Simulation summary

Task: estimate the DFT-PBE result for a free-standing 2D crystal of CrAsS4 (+1.5% in-plane biaxial strain) (remark: not the ground state).
Answer: valence band maximum below the vacuum level 5.7 eV

Q: What does DFT-PBE give for GdScSb4 (space group Amm2)?
A: The DOS within ~0.2 eV of EF is 0.618 states/eV per atom, the spin polarization around the Fermi energy is -20.07 % and the largest local spin magnetic moment μ_spin is 6.728 Bohr magnetons.

Task: estimate the MACE-MPA-0 (machine-learned potential) result for ZrPtSSe3 (space group P3m1) (remark: doubtful: it includes the strain energy of another functional's geometry).
Answer: formation energy -0.9 eV atom⁻¹

Q: What does DFT-PBEsol give for InAl2NSb2 (space group I-4m2)?
A: The DOS within ~0.2 eV of EF is 0.368 states/eV per atom.

Task: estimate the DFT (r2SCAN) result for Sr2CrSnO6 (space group Fm-3m).
Answer: DOS within ~0.2 eV of EF 0.429 states/eV per atom, spin polarization around the Fermi energy 100 % and largest local spin magnetic moment μ_spin 2.086 Bohr magnetons

Task: estimate the MACE-MPA-0 (machine-learned potential) result for LaGe2TaO6 (space group C2/m).
Answer: incompressibility 82 GPa

Task: estimate the PBE+U result for KCr4Ni3O12 (space group Im-3).
Answer: volume 10 Å³ per atom

Q: What does rev-vdW-DF2 give for InGaO2 (space group Pna2_1)?
A: The formation energy is -1.5 eV atom⁻¹.

Q: What does LAK give for Sr2ZrNbO6 (space group P4/mmm) (at 4 GPa)?
A: The DOS within ~0.2 eV of EF is 0.228 states/eV per atom.

Q: What does TPSS give for HfNbTi2Si4 (space group Pmmm)?
A: The DOS within ~0.2 eV of EF is 0.563 states/eV per atom.

Task: estimate the DFT-PBE result for a free-standing 2D crystal of PbZnTe2 (-0.5% in-plane biaxial strain) (remark: doubtful).
Answer: valence band maximum below the vacuum level 5.5 eV

Q: What does DFT-PBE give for CuGa2Al3O8 (space group Cm) (under +1.12% shear between [001] and [010])?
A: The strain energy is 0.289 meV/atom and the tangential stress is 0.722 GPa.

Task: estimate the GW (G0W0 from PBE) result for AsF5 (space group I4/m) (ε_biax = +1% in the (001) plane, all other strains zero).
Answer: theoretical VBM–CBM gap 7.8 eV

Q: What does DFT-PBEsol give for Pd3PtSe4S4 (space group P-1) (ε_biax = +3% in the (001) plane, all other strains zero)?
A: The nearest-neighbor distance averaged over all atoms is 2.313 Å, the minimum distance from S to its nearest neighbors is 2.127 Å and the distance from S to its farthest first-shell neighbor is 2.412 Å.

Task: estimate the DFT-PBEsol result for YSc4GaN6 (space group P4mm) (at 9 GPa).
Answer: a-axis lattice constant 3.148 Å, c-axis lattice parameter 13.44 Å, ρ_calc 5.268 g cm⁻³, nearest-neighbor distance averaged over all atoms 2.141 Å, minimum distance from Ga to its nearest neighbors 2.024 Å and distance from Ga to its farthest first-shell neighbor 2.228 Å

Q: What does DFT-PBE give for VAl3O6 (space group R3) (+1% equibiaxial strain in (0001))?
A: The a-axis lattice constant is 4.937 Å, the c-axis lattice parameter is 13.22 Å, the ρ_calc is 4.069 g cm⁻³, the nearest-neighbor distance averaged over all atoms is 1.898 Å, the minimum distance from O to its nearest neighbors is 1.869 Å and the distance from O to its farthest first-shell neighbor is 2.085 Å.